DFT results

- monoclinic CaAuMgZnGa in C2: WC (remark: doubtful: it includes the strain energy of another functional's geometry) E_mix (ref. CaAuZn2Ga and CaAuMg2Ga, both I4mm) -15.26 meV atom⁻¹
- monoclinic CoVO4(100) in C2/m, thickness t = 5.5 Å: DFT-HSE06 theoretical energy gap 3.3 eV
- orthorhombic Ag12CuAu in Cmmm: DFT-r2SCAN average distance d_avg from Au to the 12 nearest atoms 2.843 Å
- A15 V3Au, substitutional antimony on the gold site, 25% Sb doping: DFT-HSE06 density of states N(E) averaged over approximately E_F ± 0.4 eV 0.656 states/eV per atom
- orthorhombic TiNiAl2(001) in Cmcm, thickness t = 6.2 Å: DFT-HSE06 (remark: doubtful: it includes the strain energy of another functional's geometry) surface formation energy 2.4 J/m²
- hexagonal TiMo2GaC2 in P63/mmc, neutral gallium antisite on the titanium site, cell size N_atoms = 48: r²SCAN+SOC density of states N(E) averaged over approximately E_F ± 0.4 eV 0.424 states/eV per atom
- tetragonal La5SnTe4 in I4/m: MACE-MPA-0 (machine-learned potential) bulk modulus B_0 51 GPa
- orthorhombic YIrSn in Pnma: DFT-PBEsol formation energy -0.9 eV atom⁻¹